DFT results

GGA-PBEsol gives a Pd dopant on a Ni site (Pd(Ni)) in L12 MnNi3 (Pm-3m, #221) (sublattice concentration 1/24) an a of 3.522 Å, an average bond length at the dopant site (12 nearest neighbors) of 2.535 Å and a relative change in mean atomic volume of 1.542 %.

BEEF-vdW predicts that HfNiGe (P6_3mc, #186) has a calculated band gap Eg of 0.00 eV.

GGA-PBEsol gives LiO3(010) surface (Imm2, #44) (7.5 Å slab) an electron work function of 6.25 eV.

r²SCAN predicts that an Al dopant on a Zn site (Al(Zn)) (6-fold site) in Cu2ZnO4 (R3m, #160) (sublattice concentration 1/4) has an a of 5.852 Å, a c of 14.12 Å, an average bond length at the dopant site (6 nearest neighbors) of 1.904 Å and a relative change in mean atomic volume of -1.522 %.

GGA-PBEsol predicts that substitutional Re on the Sn site in L12 Ni3Sn (on 1 of 8 sublattice sites) has an energy of substitution of 0.95 eV.

SevenNet-0 (machine-learned potential) predicts that a neutral Mn-on-Cr antisite in CrMn2Ga (Fm-3m) (32-atom cell, from the pure elements) has an energy of formation of 0.48 eV.

HSE06+D3 predicts that a sheet of Hf2S3Se (P-3m1) (1 layer) has an average nearest-neighbor distance of 2.556 Å, a thickness between the outermost atoms of 3.239 Å and an a of 7.298 Å.

GGA-PBEsol gives KCrS2(11-20) surface (P-3m1, #164) (3.6 Å slab) an electron work function of 3.34 eV.

r²SCAN predicts that the (100) surface of Pd3Au3Cu2 (Immm) (5.9 Å film) has a specific surface energy of 1.58 J m⁻².

GGA-PBEsol predicts that Hf4ZrC2N3(100) surface (C2/m, #12) (18.6 Å slab) has an average DOS within approximately ±0.2 eV of the Fermi level of 0.254 states/eV per atom.

GGA-PBEsol gives a neutral Sn vacancy (site 2 of 3) in La2Ir3PtSn4 (P-4m2) (30-atom cell, from the pure elements) an energy of formation of 2.91 eV.

r²SCAN predicts that AlIn3PAsSb2 (Amm2, #38) has a density of 5.078 g/cm^3, an average nearest-neighbor distance of 2.610 Å, an a of 4.346 Å, a unit cell dimension b of 8.769 Å, a c of 12.37 Å and a mean Al–neighbor distance (4 nearest neighbors) of 2.593 Å.

GGA-PBEsol gives N substituting for O (site 1 of 4) in YIrO4 (P21/c) (1 in 32) an energy of substitution of 3.80 eV.

r²SCAN predicts that an Au dopant on a Pd site (Au(Pd)) (site 3 of 3) in Sr2Pd4Sn3As (P-4m2, #115) (sublattice concentration 1/16) has an average DOS within approximately ±0.4 eV of the Fermi level of 0.450 states/eV per atom.

vdW-DF2 predicts that a neutral Hf interstitial (Hf(i)) in Hf2Se3 (P-31c, #163) (supercell size: 40 atoms) has an average DOS within approximately ±0.4 eV of the Fermi level of 0.610 states/eV per atom.

rVV10 gives a sheet of TaMo2S3Se3 (Cm) (2 layers) a calculated band gap Eg of 0.00 eV.